Calculated properties

| Formula | Symmetry | Theory | Result | expt. |
|---|---|---|---|---|
| Cs3OI | Pm-3m, no. 221 | r2SCAN+rVV10 | crystal density 4.62 g/cm³; E_hull (compound itself excluded from the hull) 72 meV per atom; cohesive energy 2.76 eV/atom | - |
| TiCoRhSn | F-43m, no. 216 | r²SCAN | crystal density 9.08 g/cm³; E_hull (compound itself excluded from the hull) 4 meV per atom; cohesive energy 5.10 eV/atom; electronic density of states at the Fermi level N(E_F) 0.18 per eV per atom | - |
| half-Heusler ScNiSb | - | GGA-PBE | crystal density 6.54 g/cm³; cohesive energy 4.76 eV/atom | - |
| CsRbS | P4/nmm, no. 129 | r²SCAN | crystal density 3.55 g/cm³; E_hull (compound itself excluded from the hull) 29 meV per atom | - |
| NpSe3 | Pm-3n | r2SCAN+rVV10 | crystal density 9.49 g/cm³; cohesive energy 4.46 eV/atom; electronic density of states at the Fermi level N(E_F) 0.217 per eV per atom | - |
| YPtSn | F-43m, no. 216 | r²SCAN | crystal density 9.23 g/cm³; E_hull (compound itself excluded from the hull) 56 meV per atom; cohesive energy 5.48 eV/atom; electronic density of states at the Fermi level N(E_F) 0.99 per eV per atom | - |
| NaBa2Ag3S4 | P-4m2, no. 115 | r²SCAN | crystal density 5.39 g/cm³; E_hull (compound itself excluded from the hull) 67 meV per atom; cohesive energy 3.74 eV/atom | - |
| NaMnP | P4/nmm | r²SCAN | crystal density 3.09 g/cm³; cohesive energy 3.19 eV/atom | density 3.13 g/cm³ (Cu2Sb type, measured density) |
| BaNi2O2 | I41/amd, no. 141 | r²SCAN | crystal density 5.92 g/cm³; E_hull (compound itself excluded from the hull) 262 meV per atom; cohesive energy 4.79 eV/atom; electronic density of states at the Fermi level N(E_F) 0.24 per eV per atom | - |
| BaSrRu2O6 | I4/mmm, no. 139 | r²SCAN | crystal density 6.92 g/cm³; E_hull (compound itself excluded from the hull) 22 meV per atom; cohesive energy 5.37 eV/atom; electronic density of states at the Fermi level N(E_F) 0.23 per eV per atom | - |
| KBaCoF6 | F-43m | r2SCAN+U | crystal density 4.50 g/cm³; E_hull (compound itself excluded from the hull) -10 meV per atom | - |
| KOH·5H2O | Cmm2, no. 35 | r2SCAN+rVV10 | crystal density 1.85 g/cm³; E_hull (compound itself excluded from the hull) 21 meV per atom; cohesive energy 3.57 eV/atom | - |
| CuAuSe4 | P21/m, no. 11 | GGA-PBE | crystal density 6.88 g/cm³; E_hull (compound itself excluded from the hull) -7 meV per atom; cohesive energy 2.93 eV/atom; electronic density of states at the Fermi level N(E_F) 0.02 per eV per atom | - |
| Sc3Zr(BO3)4 | R32, no. 155 | GGA-PBE | crystal density 3.61 g/cm³; E_hull (compound itself excluded from the hull) 131 meV per atom; cohesive energy 6.89 eV/atom; electronic density of states at the Fermi level N(E_F) 0.27 per eV per atom | - |
| Sc5U3S8 | R-3m, no. 166 | r2SCAN+rVV10 | crystal density 6.53 g/cm³; E_hull (compound itself excluded from the hull) 45 meV per atom; cohesive energy 5.94 eV/atom; electronic density of states at the Fermi level N(E_F) 0.78 per eV per atom | - |
| (Cl2)2·H2O | Fdd2, no. 43 | r2SCAN+D4 | crystal density 1.93 g/cm³; E_hull (compound itself excluded from the hull) 40 meV per atom | - |
| MoCrAt6 | R3 | r2SCAN+rVV10 | crystal density 7.72 g/cm³; E_hull (compound itself excluded from the hull) 20 meV per atom | - |
| Zr3Co4Sn3 | Imm2, no. 44 | r²SCAN | crystal density 8.16 g/cm³; E_hull (compound itself excluded from the hull) 14 meV per atom; cohesive energy 5.00 eV/atom; electronic density of states at the Fermi level N(E_F) 0.56 per eV per atom | - |
| Ba3Zr4SnO12 | R3m, no. 160 | r²SCAN | crystal density 6.06 g/cm³; E_hull (compound itself excluded from the hull) 66 meV per atom; cohesive energy 6.65 eV/atom | - |
| NaTa2BS2 | P-3m1, no. 164 | r²SCAN | crystal density 8.02 g/cm³; E_hull (compound itself excluded from the hull) 49 meV per atom; cohesive energy 6.01 eV/atom; electronic density of states at the Fermi level N(E_F) 0.23 per eV per atom | - |
| KPdCrF6 | R-3m, no. 166 | r2SCAN+U | crystal density 3.86 g/cm³; E_hull (compound itself excluded from the hull) 35 meV per atom | - |
| CeSF | P4/nmm, no. 129 | GGA-PBE | crystal density 5.74 g/cm³; E_hull (compound itself excluded from the hull) -27 meV per atom; cohesive energy 5.79 eV/atom; electronic density of states at the Fermi level N(E_F) 0.78 per eV per atom | density 5.67 g/cm³ (tetragonal PbFCl type, X-ray density) |
| Na2CdSe2 | P21/c, no. 14 | r2SCAN+rVV10 | crystal density 4.21 g/cm³; E_hull (compound itself excluded from the hull) -4 meV per atom; cohesive energy 2.88 eV/atom | - |
| NaPbSbTe3 | Pmn21, no. 31 | r2SCAN+rVV10 | crystal density 6.30 g/cm³; E_hull (compound itself excluded from the hull) 8 meV per atom; cohesive energy 2.93 eV/atom | - |
| Ti3In | Pm-3m, no. 221 | r²SCAN | crystal density 5.74 g/cm³; cohesive energy 4.31 eV/atom; electronic density of states at the Fermi level N(E_F) 0.58 per eV per atom | - |
| LaSnGe | Cmcm | r²SCAN | crystal density 6.64 g/cm³; E_hull (compound itself excluded from the hull) 20 meV per atom; cohesive energy 4.43 eV/atom; electronic density of states at the Fermi level N(E_F) 0.46 per eV per atom | - |
| RbZn4As3 | P4/mmm, no. 123 | r²SCAN | crystal density 5.29 g/cm³; E_hull (compound itself excluded from the hull) -23 meV per atom; cohesive energy 2.30 eV/atom | - |
| tetragonal BiOBr | P4/nmm | GGA-PBE | crystal density 6.87 g/cm³; cohesive energy 3.47 eV/atom | density 8.08 g/cm³ (288 K) |
| SrMgTiO4 | P21/m, no. 11 | r²SCAN | crystal density 4.11 g/cm³; E_hull (compound itself excluded from the hull) 112 meV per atom; cohesive energy 6.00 eV/atom | - |
| Cu2WO4 | Fmm2, no. 42 | r²SCAN | crystal density 6.74 g/cm³; E_hull (compound itself excluded from the hull) 34 meV per atom | - |
| Fe2O3(OH) | Pmc21, no. 26 | r2SCAN+rVV10 | crystal density 4.56 g/cm³; E_hull (compound itself excluded from the hull) 40 meV per atom; cohesive energy 4.80 eV/atom; electronic density of states at the Fermi level N(E_F) 0.03 per eV per atom | - |
| RbNa2CoO4 | I-42m, no. 121 | GGA-PBE | crystal density 3.29 g/cm³; E_hull (compound itself excluded from the hull) -15 meV per atom; cohesive energy 3.81 eV/atom | - |